Simulation summary

NbOI2-structured monolayer NbOCl2, strain of +4% along the halogen-bridged axis, metal-oxygen chain lattice constant held, relaxed from polar initial positions | DFT-PBEsol (remark: not checked against measurements) | 2D stress along the M–O chain direction, tension positive 0.26 N/m | 2D stress along the halide-bridging axis, tensile taken as positive 2.54 N/m